epsilon-hafnium(II) hydride; HSE06+SOC; Seebeck coefficient Sa of the undoped material at 300 K -5 μV K⁻¹; Seebeck coefficient Sa of the undoped material at 600 K -10 μV K⁻¹; Seebeck coefficient Sa of the undoped material at 900 K -16 μV K⁻¹; undoped c-axis Seebeck coefficient at 300 K -5 μV K⁻¹; undoped c-axis Seebeck coefficient at 600 K -11 μV K⁻¹; undoped c-axis Seebeck coefficient at 900 K -18 μV K⁻¹
Mg2RuZn6 in C2/m; DFT (r2SCAN) (remark: has imaginary modes); minimum phonon frequency (negative if imaginary) -18 cm^-1; phonon cutoff frequency 283 cm^-1